Simulation summary

Ca2BiVO6 (space group Cmc21), element: O | r²SCAN | binding energy Eb of the least strongly bound oxygen atom 4.32 eV | partial atomic volume of the most easily extracted oxygen atom -11.8 Å³ | ΔM_tot of the cell on removal of one O atom 0.00 μ_B